Computed values

[DFT (PBEsol)] (2×1) Si(001) with H termination everywhere else, band of the symmetric stretch of H bonded to B and Si (mixed with the antisymmetric stretch of H bonded to B and Si; one mode per cell) at the reacting site after the step B2H6(g) → BH3* + BH3(g) (at the two atoms of one dimer (bare Si and bare Si)), 2.4 nm² cell (remark: the product may have lower forms): vibrational frequency in the harmonic approximation = 1633 1/cm
[r²SCAN+rVV10] O-deficient orthorhombic Pca2_1 Hf0.5Zr0.5O2 with uncompensated vacancies on 3.12% of the O sites, (001) film at +2% biaxial strain, one quasi-random Hf16Zr16O62 cell (remark: not checked against measurements): εr^S (static, mean) = 25.0, static relative permittivity εr along the film normal at constant strain = 25.4, ε∞ (mean) = 5.30, εaa(0) at fixed strain, a being the long axis = 21.8, static dielectric constant along b at fixed strain = 27.9, static dielectric tensor component ε33 at fixed strain, with 3 along the polar axis c = 25.4
[r2SCAN meta-GGA] Ti solute at the Ir Σ5(310)[001] STGB (fcc), substituting for Ir, 4.28 solute atoms per nm²: closest Ti-Ir approach = 2.59 Å, Bader charge of the Ti solute = 1.63 e, GB expansion along the plane normal, referenced to the clean GB = -0.01 Å
[PBEsol + Boltzmann transport with a constant relaxation time] CaMo6S8 in R-3, r2SCAN structure (remark: the same calculation in r2SCAN missed its lab check on Hall coefficients for a constant mean free path): ordinary Hall coefficient R0 at 295 K in a weak field parallel to a (negative for electron-like carriers) = 3.97 ×10⁻¹⁰ m³/C, initial slope dρ_H/dB of the ordinary Hall resistivity at 295 K for B ∥ c (negative if electron-like) = 3.29 ×10⁻¹⁰ m³/C, ordinary ⟨RH⟩ (295 K, B → 0, orientation average) = 3.74 ×10⁻¹⁰ m³/C
[ωB97X-D3(BJ)] gas-phase reaction SiCl3(CH2CH2CH3) + Si(CH3)(OSiH3)3 → SiCl2(CH3)(CH2CH2CH3) + SiCl(OSiH3)3, second reactant: a molecular model of a methyl; surface modeled: a low-k organosilicate: entropy of reaction at 298 K and 1 bar = 25.1 J/(mol K), reaction zero-point energy change ΔE_ZPE = -1.3 kJ mol⁻¹
[PBE0-D3(BJ)] gaseous RhCp(C2Me2)(CO), C2Me2: 2-butyne: μ = 2.15 D, highest occupied molecular orbital (HOMO) energy = -5.71 eV, calculated HOMO-LUMO energy gap = 5.17 eV, zero point energy = 469.8 kJ mol⁻¹, S°(298 K) = 482 J/(mol K), harmonic vibrational frequency of the most intense IR band = 2083 1/cm
[r2SCAN meta-GGA] a-InGaZnO (In:Ga:Zn = 3:1:1), In atom (bonded to 5 O; 2.69 Å from the defect) at interstitial H (charge -1; as a hydroxyl; nearest metals Ga at 2.5 Å, In at 2.7 Å, In at 3.0 Å, In at 3.0 Å and In at 3.3 Å) (remark: not checked against measurements; a learned potential made the glass; it may ionize in a larger cell; metals trap two of the electrons, and in HSE06 such forms are almost never as stable as charge +1; includes a lasting rearrangement of the glass; without the cell's charged background, about 0.2 eV higher per unit of positive charge; with the core hole its sign may differ): In 1s BE shift (initial state only) vs. mean In BE of the defect-free film = 0.24 eV, initial-state In 1s core-level shift (CLS) from the same atom's binding energy in the pristine structure = -0.08 eV
[r²SCAN+rVV10] bilayer HfSe2 (antiparallel, AbC AcB stacking), under a vertical pressure of 2 GPa, sites lettered from the bottom, anions in capitals (remark: not checked against measurements): interlayer separation measured between the facing planes of atoms = 2.958 Å, dipole potential step (upper vacuum relative to lower vacuum) = 77.3 mV, frequency of the shearing vibration between rigid layers = 16.0 1/cm, ω_LBM (rigid layers) = 37.1 1/cm, difference in mean electrostatic potential at the atomic sites (upper layer minus lower) = 62.9 mV, areal density of electrons transferred from the bottom to the top layer = -1.85 ×10¹² cm⁻²
[LAK on r²SCAN geometries] a-InGaZnO (In:Ga:Zn = 10:1:1), hydroxyl's H at interstitial H (charge +1) (remark: such values missed their lab check, which had only other elements; a learned potential made the glass; some sites aren't minima in HSE06; some sites include a lasting rearrangement of the glass): magnitude of the ²H NQCC C_Q, 15-site average = 0.233 MHz, smallest absolute ²H quadrupole coupling constant C_Q among 15 sites = 0.115 MHz, unsigned quadrupolar coupling C_Q of the ²H nucleus, greatest value among 15 sites = 0.281 MHz, variability (1 SD) in the magnitude of the ²H QCC (C_Q) across 15 sites = 0.050 MHz, size of the quadrupole coupling C_Q of ²H (mean over the 4 sites where its O is bonded to 2 In) = 0.257 MHz, absolute ²H quadrupole coupling constant C_Q, averaged over the 4 sites where the attached O is coordinated by 2 In and 1 Zn = 0.223 MHz
[LAK on r²SCAN geometries] a-InGaZnO (In:Ga:Zn = 2:2:1), O atom (bonded to 3 In at 2.00 to 2.10 Å), defect-free, quenched sample 1 (remark: such values missed their lab check; a learned potential made the glass): ¹⁷O quadrupolar coupling constant C_Q = 4.14 MHz
[HISS] baddeleyite-type hafnia, Sn-vacancy pair (Sn_Hf–V_O), on the O site with 3 Hf neighbours at a mean 2.08 Å, net spin 1 μB at charge +1 and 0 μB at charge 0 (remark: one charge is never the lowest (negative U); the host also self-traps holes; such barriers missed their lab check, and real ones can be far lower): classical hole capture barrier at charge 0 from the configuration coordinate diagram = 0.82 eV, Marcus barrier for hole capture in charge state 0 = 0.61 eV
[scalar-relativistic ωB97M-V] single gas-phase pair of neutral Na and Mn atoms, lowest electronic state found, relative to the separate atoms (remark: not checked against measurements): interaction energy ΔE_int at 1.6 Å = 5.823 eV, interaction energy ΔE_int at 1.8 Å = 3.280 eV, interaction energy ΔE_int at 2 Å = 1.973 eV, interaction energy ΔE_int at 2.2 Å = 1.272 eV, interaction energy ΔE_int at 2.4 Å = 0.629 eV, interaction energy ΔE_int at 2.6 Å = 0.232 eV
[HSE06 on r²SCAN geometries] a-InGaZnO (In:Ga:Zn = 1:1:4), In atom (bonded to 5 O; 3.80 Å from the defect) at an O vacancy (charge +2; the missing O was bonded to 2 In and 2 Zn; nearest metals Zn at 2.4 Å, In at 2.4 Å, In at 2.4 Å, Zn at 2.9 Å and Zn at 3.4 Å) (remark: such values missed their lab check, which had only other elements; a learned potential made the glass): ¹¹⁵In quadrupolar coupling constant C_Q = -266 MHz
[HSE06 on r²SCAN geometries] amorphous InGaZnO4, O atom (bonded to 1 In and 2 Ga; 3.70 Å from the defect) at an O vacancy holding one H (charge +1; as H on metal; the missing O was bonded to 1 In, 2 Ga and 1 Zn; nearest metals Ga at 1.9 Å, Zn at 2.1 Å, In at 2.3 Å, Ga at 2.5 Å and Ga at 2.9 Å) (remark: such values missed their lab check; a learned potential made the glass): ¹⁷O quadrupolar coupling constant C_Q = 6.09 MHz
[r²SCAN+rVV10] 4H-SiC(0001), with one H on each top Si atom, after adsorbing 4.1 H per nm², removal of one surface atom as CH4(g), 0.98 nm² cell (remark: not checked against measurements; a rebuilt layer, which a real surface needn't reach; an upper bound; on the hexagonally stacked one of this polytype's two terraces): removal energy of the most easily removed site found, with surface species providing any ligands = 1.81 eV
[B2GP-PLYP-D3(BJ)//ωB97X-D3(BJ)] electron-induced heterolytic dissociation SnF4(OH2) → SnF4⁻ + H2O⁺ in the gas phase (remark: not checked against measurements): thermochemical threshold at 0 K = 10.71 eV
[LAK + defect scattering theory] zirconium disilicide in Cmcm, Al on the Si site (Al_Si), the 4c Si site whose nearest neighbor is Si at 2.39 Å (remark: not checked against measurements): average residual resistivity per at.% over crystal directions, dilute limit = 3.67 μΩ cm per at.%
[r²SCAN+rVV10] adsorbed N atom on the bare (110) surface of In0.5Ga0.5As, coverage 0.69 per nm² (remark: the alloy is an ordered stand-in; a bond of the surface opens): net QTAIM charge of the adsorbate = -1.46 e, shift in the local vacuum level above the surface upon adsorption = -0.03 eV, adsorbate magnetic moment, Hirshfeld spin analysis, magnitude = 0.19 μ_B
[ωB97M-V/SMD//B3LYP-D4 with no outer waters] [Bi(NH3)4(H2O)4]³⁺(aq), distorted dodecahedral, singlet: lowest Wiberg bond order from Bi to ammonia = 0.35, highest Wiberg bond order from Bi to ammonia = 0.46, smallest WBI between Bi and a coordinated water molecule = 0.07, maximum bismuth–water bond order (Wiberg) = 0.17
[harmonic transition-state theory on r²SCAN+rVV10//rev-vdW-DF2] step in which adsorbed Al(C2H5)3 and adsorbed RhF6 react to give adsorbed Al(C2H5)3F and adsorbed RhF5 on Al/Rh-terminated RhAl(110) (remark: the same calculation in rev-vdW-DF2 missed its lab check on barriers; a bond is so stretched that an adsorbate may be little more than its pieces; the saddle is mainly another motion than the bond's breaking; further bonds break past the saddle): log10 of the reverse rate constant in s⁻¹ at 300 °C, per site at unit coverages = -23.5
[r²SCAN+rVV10] isolated Cr atom on free-standing monolayer h-BN with a tetravacancy (one N and its 3 neighbours removed) whose 6 rim sites are occupied by O, at the transition state for passing through: distance from the sheet's mid-plane = 0.00 Å, net Bader charge of Cr = 0.63 e, m_Hirshfeld(Cr) = 5.01 μ_B, net spin moment = 6 μ_B, d_min(Cr–O) = 2.55 Å, d_min(Cr–B) = 2.95 Å
[r²SCAN+rVV10] Hf0.5Zr0.5O2:Ce (Pca2₁, Ce on 6.25% of cation sites), (111) film at -1% biaxial strain, one quasi-random Hf15Zr15Ce2O64 cell, uniform polarization reversal with oxygen crossing the cation planes, through Pbcm: mean anion travel with respect to the cation sublattice = 0.694 Å, path-averaged effective charge of an anion = -2.04 e
[r2SCAN meta-GGA] α-quartz silicon dioxide in P3221, B-vacancy pair (B_Si–V_O), charge 0, C1 symmetry, local vibrational mode: the 3rd highest of 4, in a phonon gap (remark: its lab check passed, but had no case like this): vibrational frequency in the harmonic approximation = 927 1/cm, harmonic LVM frequency for ¹⁰B instead of ¹¹B at the defect B site = 934 1/cm
[CCSD(T)//ωB97X-D3(BJ)] F atom loss from gaseous AsHF to form AsH (remark: not checked against measurements): bond dissociation energy D_0 = 4.18 eV
[r²SCAN+rVV10//rev-vdW-DF2] the reaction CH2CNHCH* → CH2CNHC* + H* on Co/Si-terminated CoSi(100) (remark: not checked against measurements; the slab's lower magnetic state isn't used): energy change of the surface reaction, each species adsorbed on its own = 0.63 eV
[DFT (PBEsol)] Hg in Im-3m, r2SCAN structure (remark: the lattice has imaginary phonons at 295 K in one or more functionals): areal ballistic conductance for transport normal to the (001) plane = 0.334 ×10¹⁵ S/m², areal ballistic conductance for transport normal to the (110) plane = 0.358 ×10¹⁵ S/m², areal ballistic conductance for transport normal to the (111) plane = 0.362 ×10¹⁵ S/m²
[ωB97X-D3(BJ)] gaseous AsH2Me⁺, doublet, cation of: methylarsine: ZPE correction = 1.429 eV, lowest harmonic vibrational frequency = 154 1/cm, ω_max (harmonic) = 3207 1/cm
[r²SCAN+rVV10] TiN(111)/t-HfO2(100)/TiN(111) capacitor (P42/nmc film, Ti-terminated electrodes) under short-circuit boundary conditions, 8 cation planes thick, clamped to the polar phase's lattice, pseudocubic indices, fourfold axis in the plane along the polar phase's long axis, rock-salt TiN strained to fit the film, abrupt single-domain model, planes counted from an interface, mean of both sides (remark: not checked against measurements): Bader charge averaged over the cations in cation plane 1 = 1.99 e, Bader charge averaged over the cations in cation plane 2 = 2.65 e, Bader charge averaged over the cations in cation plane 3 = 2.66 e, Bader charge averaged over the cations in cation plane 4 = 2.66 e
[ωB97M-V//ωB97X-D3(BJ)] gas-phase dissociative ionization e⁻ + WO2H(OiPr) → WO2(OiPr)⁺ + H + 2 e⁻ (remark: not checked against measurements): thermochemical threshold at 0 K = 12.09 eV
[HSE06 hybrid DFT] adatom of H on free-standing monolayer WSe2 (2H) under 2% biaxial tension (remark: the same atoms are lower as another defect; a charge is only barely stable; such values missed their lab check): E(0/1-) - E_VBM = 1.77 eV, E_CBM - E(0/1-) = 0.03 eV, absolute (0/-1) transition level (vacuum level = 0) = -3.80 eV
[ωB97M-V//ωB97X-D3(BJ)] gas-phase ion-pair formation e⁻ + AsH2(iPr) → AsH2⁻ + iPr⁺ + e⁻ (remark: not checked against measurements): thermochemical threshold at 0 K = 8.48 eV
[r2SCAN meta-GGA] amorphous In-Zn oxide (In:Zn = 1:2), Zn atom (bonded to 3 O and 1 H; to 3 O without the defect; 1.82 Å from the defect) at interstitial H (charge -1; as H on metal; nearest metals Zn at 1.7 Å, Zn at 1.8 Å, In at 2.1 Å, Zn at 3.1 Å and Zn at 3.7 Å) (remark: such values missed their lab check; a learned potential made the glass; usually not the lowest form at this charge): ⁶⁷Zn quadrupolar coupling constant C_Q = 31.5 MHz, EFG asymmetry parameter η = 0.23